Simulation summary

We ran r²SCAN on cleavage along a (111) plane doped with Os at Rh sites in rhodium (Rh) in #225 (Os coverage 4.0 atoms nm⁻² or 1 per 4 primitive 1×1 cells, no net cell charge, cleavage through a 2.19 Å interlayer gap) (remark: not checked against measurements; r2SCAN probably overstates the clean faces' magnetism) and found that its change in unrelaxed cleavage energy per Os atom with respect to the pristine crystal is 0.49 eV, its critical cleavage stress σc for rigid separation is 37.2 GPa and its relative change in cohesive strength (peak traction) vs. the pure crystal is 7.8 %.

We ran HSE06 on the Cl_O-Si_Al associate in sapphire (alumina) (charge +1, spin 1/2, about C1 symmetry, nucleus: Si with 3 O at 1.68 to 1.73 Å and 1 Cl at 2.38 Å, part of the defect and with the most spin) (remark: this charge is never the stable one; the isotropic part lacks core polarization) and found that its ²⁹Si principal hyperfine coupling constant (smallest in magnitude) is -2219 MHz, its ²⁹Si A-tensor principal component of second-largest magnitude is -2220 MHz and its ²⁹Si A-tensor eigenvalue of greatest magnitude is -2373 MHz.

When the reaction S-H* + WF6 → S-WF5* + HF (first ligand exchange) on zinc-blende ZnS(110), with one H2S for each top Zn, a third of them split into SH and H (1.22 nm² cell) is calculated with rev-vdW-DF2//r²SCAN+rVV10 (remark: r2SCAN+rVV10 missed its lab check on barriers; the reference surface relaxed to a lower form), the transition-state energy relative to the adsorbed state is 0.88 eV, the ETS relative to separated reactants is 0.73 eV, the Eb,rev referenced to the adsorbed products is 0.96 eV and the max(Ej − Ei) over all states i and later states j of the reaction path, including the desorbed state is 0.88 eV.

When the vapor-phase ligand metathesis of TaI5 with TiCl4 giving TaClI4 and TiCl3I is calculated with transition-state theory with Eckart tunneling on PBE0-D3(BJ)//ωB97X-D3(BJ) (remark: not checked against measurements; overstated, as the saddle lies below the reactants), the log10 k at 100 °C (high-pressure limit, k in cm³ molecule⁻¹ s⁻¹) is -13.2, the log10 k at 200 °C (high-pressure limit, k in cm³ molecule⁻¹ s⁻¹) is -13.8, the log10 k at 300 °C (high-pressure limit, k in cm³ molecule⁻¹ s⁻¹) is -14.1 and the log10 k at 400 °C (high-pressure limit, k in cm³ molecule⁻¹ s⁻¹) is -14.3.

When the band of the C-H stretch of CH2 bonded to C and N (the higher in wavenumber of 2 such; 3 modes per cell) at the reacting site after the step N-H* + Hf(NEtMe)4 → N-Hf(NEtMe)3* + HNEtMe on (NH2 + H)/Si(100)-(2×1) with one pair on every dimer and all pairs oriented alike along the row (cell area 1.2 nm²) is calculated with GGA-PBEsol (remark: the product may have lower forms), the mean length of the bonds involved in the stretch is 1.109 Å.

We ran r²SCAN+rVV10 on the band of the symmetric N-H stretch of hydrogen-bonded NH2 bonded to Si (one mode per cell) at the reacting site after the step N-H* + RuCp2 → N-Ru(C5H5)* + CpH on (0001)-oriented β-Si3N4 with 6.0 NH2 and 6.0 NH surface species per nm² (cell area 1.5 nm²) (remark: such values missed their lab check in r2SCAN+rVV10; the product may have lower forms) and found that its harmonic vibrational wavenumber ν̃ is 3450 cm-1 and its harmonic wavenumber with deuterium substituted for hydrogen is 2496 cm-1.

We ran harmonic transition-state theory on RPBE//rev-vdW-DF2 on the reaction Al(C2H5)* → Al* + C2H5* on Al-terminated Al3Ti(110) precovered with 10.7 C per nm² (surface cell area 1.4 nm²) (remark: the surface itself rearranges; the layer has a lower arrangement that the search missed; may include a further rebuilding of the surface) and found that its lg(k_fwd/s⁻¹) at 200 °C is 4.1, its lg(k_fwd/s⁻¹) at 300 °C is 5.5 and its lg(k_fwd/s⁻¹) at 400 °C is 6.5.

We ran PBEsol on r²SCAN geometries on interstitial Sb in amorphous SiBCN containing 8% H (+4 charge state, Fermi level at the middle of the gap, averaged over supercells using the most stable site in each) (remark: not checked against measurements; the glass is a bond-switching model; the guest binds to a flaw of the glass in some cells; the glass settled further in some cells; this method may prefer other sites) and found that its heat of solution relative to bulk Sb is 5.26 eV and its incorporation energy relative to an isolated Sb atom is 2.16 eV.

When the reaction Si3H8* + Cl* → SiH3SiH2SiH2* + HCl* on Si-terminated IrSi(011) (axes b < a < c) precovered with 7.6 Cl per nm² (1.57 nm² cell) is calculated with r²SCAN+rVV10//rev-vdW-DF2 (remark: the same calculation in rev-vdW-DF2 missed its lab check on clean surfaces' barriers; the layer rearranges into a higher form than its reference, and a lower one may exist), the activation barrier with respect to the separately adsorbed reactants is 1.42 eV.

We ran r²SCAN on the W_Hf-H_i associate in HZO (HfZrO4) in #7 (polar orthorhombic phase, Hf and Zr in alternate (001) planes, charge +1, C1 symmetry, local vibrational mode: the 2nd highest of 3, a bend or wag of H across its bond to O) and found that its harmonic isotopic shift on replacing ¹⁶O with ¹⁸O at a site 0.97 Å from the defect's H is -1.7 cm-1.

We ran r²SCAN+rVV10//rev-vdW-DF2 on the elementary step Si3H8* → SiH3SiHSiH3* + H* on the Ni/Si-terminated NiSi(111) surface precovered by 0.6 iPr-dad nm⁻² (1.54 nm² cell, iPr-dad: 1,4-diisopropyl-1,4-diazabutadiene) (remark: the same calculation in rev-vdW-DF2 missed its lab check on clean surfaces' barriers; an adsorbed state may be short-lived; getting through the layer probably has a higher barrier; no saddle, as the path falls straight to the products; the top lies below the separated reactants or products) and found that its peak energy of the proposed reaction pathway with respect to the adsorbed reactant is -0.25 eV.

When the point defect Mg_Al in rhombohedral lanthanum aluminate (total spin moment of 1 μB in the 0 charge state and 0 μB in the -1 charge state) is calculated with HSE06 (remark: from an extrapolated curve; such barriers missed their lab check, and real ones can be far lower), the ΔEb for hole capture, q = -1 (classical, from potential energy curves along the configuration coordinate) is 0.09 eV and the Marcus-theory energy barrier to hole capture, initial charge -1 is 0.13 eV.

When freestanding monolayer 2H-WSe2 with NH3 at the Se site is calculated with HSE06 (remark: a charge is only barely stable), the stable charge state at midgap Fermi level is 0.00 e, the upper limit of the stable charge-state range is 2 e and the lower limit of the stable charge-state range is -1 e.

When Ni on an interfacial Si site (coherent interface, C54 TiSi2(001) / O-terminated α-quartz SiO2(0001)) (interfacial area of 0.59 nm² per solute, 1:1 surface-cell matching, rotated 0.1°, strains of -2.9% and -3.4% applied to SiO2, a the shortest and c the longest lattice axis) is calculated with GGA-PBEsol (remark: the same calculation in r2SCAN missed its lab check; an idealized interface, with no sites tried inside the SiO2; the conductor would break within itself first; the fracture surfaces are metastable; the bare oxygen-rich face may have a lower form), the Δ(2γ_int) per solute atom in the Rice-Wang model, solute on the TiSi2 fracture surface (negative = embrittling) is 0.04 eV.

When the gas-phase dissociative electron attachment e⁻ + Te(OH)(OtBu) → Te(OtBu)⁻ + OH is calculated with ωB97M-V//ωB97X-D3(BJ) (remark: not checked against measurements), the Eth (thermochemical, 0 K) is 1.00 eV.

We ran r²SCAN+rVV10 on the etch step (*O)SiF3 + ClF3(g) → *OClF2 + SiF4(g) (ClF3 breaking the last Si-O back bond; once the site has reacted with 2 HF) on α-cristobalite SiO2(101) with 4.9 F per nm² (1.63 nm² cell) (remark: not checked against measurements; other bonds change too) and found that its ΣE(isolated products) − ΣE(isolated reactants) is -0.15 eV and its E(adsorbed products) − E(separated reactants) is -0.47 eV.

When Ga on Ge's site next to P on Ge's site in diamond-cubic Ge in Fd-3m (at the measured lattice, charge 0, atom: P with 3 Ge at 2.40 Å and 1 Ga at 2.41 Å, part of the defect) is calculated with r²SCAN ΔSCF (remark: such values missed their lab check, which had only other elements; one k-point can split like atoms by about 0.3 eV), the P 2p core-level binding energy shift relative to substitutional P on the Ge site in charge state +1 is -0.48 eV, the P 2p BE shift due to initial-state effects, relative to the P-on-Ge defect at q = +1 is -0.54 eV and the final-state contribution to the P 2p core-level shift relative to P on the Ge site in charge state +1 is 0.06 eV.

We ran r²SCAN on r²SCAN+rVV10 geometries on the reaction Ge-S + HBr → Ge-Br + H-S of one molecule with one Ge-S bond in amorphous GeS2 (at one 2.21 Å bond picked as typical, with the attacked Ge bonded to 4 S, and the leaving S to 2 Ge at an angle of 98° to the bond) (remark: not checked against measurements; a learned potential made the glass) and found that its ΔE(free molecule + empty glass → pre-reaction complex) is 0.72 eV.

When the defect pair of silicon and off-center fluorine, each replacing one ruthenium atom, in ruthenium in P6$_3$/mmc (96-site supercell, pair separation 3.46 Å, lattice-site separation 3.79 Å, 2 common host neighbors, F coordinated by 3 Ru) is calculated with RPBE on rescaled r²SCAN geometries (remark: the same calculation in r2SCAN missed its lab check on indium's pairs in Cu and Ag; may include binding to the vacancy beside F; the interaction reaches far, so further shells and periodic images may matter), the binding energy of the complex (positive if association is favoured) is -0.023 eV.

When the Be_Al-Si_Al associate in aluminum nitride (AlN) (charge state +1, Cs symmetry) is calculated with PBEsol at r²SCAN's lattice, the average distance between the defect Be atom and 2 neighboring N atoms is 1.712 Å and the average distance between the defect Si atom and 4 neighboring N atoms is 1.781 Å.

We ran r²SCAN on an interstitial W atom in a-SiOₓ (x = 1.5) (total charge 0, sample mean over the set of cells) (remark: not checked against measurements; the glass is a bond-switching model; an electronic state is unsure) and found that its barrier to diffuse 10 Å from its lowest-energy site is 3.54 eV.

When P on O's site in beta-Ga2O3 in C2/m (on the O site with 4 Ga neighbours at a mean 2.01 Å, net spin 0 μB at charge +5 and 1 μB at charge +4) is calculated with DD-r²SCAN (remark: it has rearranged away from the named sites; the same atoms are lower as another defect; one charge is never the lowest (negative U); an unsure charge correction; such values missed their lab check), the E_abs for electron photoemission to the conduction band from q = +4 (vertical) is 4.49 eV.

We ran HSE06 on interstitial H in amorphous In-Sn-Zn oxide (In:Sn:Zn = 4:1:1) (mean over samples) (remark: a learned potential made the glass; not checked against measurements; the RPA puts such levels lower in energy; some of its traps are shallow in r2SCAN, and may ionise in a larger cell) and found that its EC − ε(+1/-1) with each charge state at its lowest-energy site is -0.99 eV.

We ran DD-r²SCAN on the point defect V_Te in zinc telluride (ZnTe) (total spin moment of 0 μB in the +2 charge state and 1 μB in the +1 charge state) (remark: one charge is never the lowest (negative U)) and found that its (2+/+) defect level above the top of the valence band is 1.62 eV and its (2+/+) defect level below the bottom of the conduction band is 0.87 eV.

We ran rev-vdW-DF2 on CH3CH2CH2N(CH3)CH3* on Al-terminated Ni2Al3(10-11) (remark: this method missed its lab check on binding energies) and found that its adsorption free energy in the harmonic approximation at 200 °C and 10 Pa is 0.24 eV, its adsorption free energy in the harmonic approximation at 300 °C and 10 Pa is 0.51 eV and its adsorption free energy in the harmonic approximation at 400 °C and 10 Pa is 0.77 eV.

When the Si_Hf-N_i associate in monoclinic hafnium oxide in #14 (charge +2, spin 1/2, about C1 symmetry, nucleus: Si with 4 O at 1.64 to 1.85 Å and 1 N at 1.78 Å, part of the defect, 1.78 Å from the atom with the most spin) is calculated with DD-PBE0 on HSE06 geometries, the spin density integrated over the atom's Voronoi cell is 0.006 electrons.

When vacancy-mediated Sn diffusion on the Sc sublattice in C-type scandium oxide (path: the lowest for long-range travel, charge -2) is calculated with r²SCAN (remark: a rival form or path lies close; not checked against measurements), the ΔVm (> 0 if the migration barrier rises under compression) is 2.2 Å³, the lowest slope of migration energy vs. tensile biaxial strain in the (001) plane among hop orientations is -212 meV/%, the dE_m/dε for in-plane biaxial strain, (001) plane (ε > 0 in tension, max. over orientations) is 99 meV/%, the min. dE_m/dε over orientations (uniaxial stress ∥ [110], tensile ε > 0) is -165 meV/% and the maximum strain derivative of the migration barrier over orientations, uniaxial stress along [110] (tensile strain positive) is 65 meV/%.

We ran RPBE on r²SCAN+rVV10 geometries on a shorted capacitor of wurtzite Zn0.67Mg0.33O (0001) between Ru(0001) electrodes (8 cation planes thick, ordered alloy with zigzag chains of the rarer cation, hcp Ru strained to fit the film, abrupt single-domain model) (remark: not checked against measurements; a band edge is near the Fermi level in r2SCAN+rVV10, so carriers may spill into the film) and found that its electric field in the film perpendicular to the interfaces (positive in the polarisation direction) is 5.5 MV/cm.

When Zr substituting for one Ta atom at a depth of 4.6 Å in Ta(110) is calculated with r²SCAN+rVV10 on rescaled rev-vdW-DF2 geometries (remark: the same calculation in rev-vdW-DF2 missed its lab check on pure metals), the Zr_Ta defect formation energy with chemical potentials from solid Zr and solid Ta is 0.56 eV.

We ran PBEsol on HSE06 geometries on the F_O-F_O associate in rutile titanium dioxide in #136 (charge +1, spin 1/2, about C1 symmetry, nucleus: O with 3 Ti at 1.86 to 2.04 Å, 2.04 Å from the atom with the most spin) (remark: this charge is never the stable one; the sign means little, as η is near 1) and found that its ¹⁷O quadrupolar coupling constant CQ is -1.18 MHz.

When the aqueous cleavage of the Ga-N bond of Ga(OH)F(H2O)-NHGa(OH)2(H2O) (a cluster model of GaN) by F⁻ (3 further explicit waters, etchant at 1 mol/L, a path on which the metal first binds the new group) is calculated with r²SCAN-D4/SMD//B3LYP-D4 (remark: this method missed its lab check; the metal has fewer neighbors than in many solids, so may react far more easily than its film; the metal may hold too few waters; ωB97M-V's barriers on metals are below measured ones; forms with a further bridge, which can be much lower, were left out), the Gibbs free energy barrier at 25 °C (largest rise from the reactants or any preceding minimum) is 51.5 kJ/mol and the log10 of the pseudo-first-order Eyring rate constant per bond in s⁻¹ at 25 °C and 1 mol/L etchant is 3.8.

When three-step thermal ALD of HfN with HfCl4, H2 and NH3 pulses, in that order, on HfN(100) with mixed Hf–N termination (doses: 10 Pa for 2 s then 100 Pa for 10 s then 100 Pa for 10 s, with 5 s purges) is calculated with a mean-field microkinetic model on rev-vdW-DF2 (worse than guessing on published processes) (remark: this model missed its lab check; the model lacks some of a nitride's states, so a lack of growth may be false; no growth of HfN; that may be false, as this functional puts deposition too far uphill), the net Hf growth per cycle at 400 °C is 0.0076 atoms/nm² and the net N growth per cycle at 400 °C is 0.010 atoms/nm².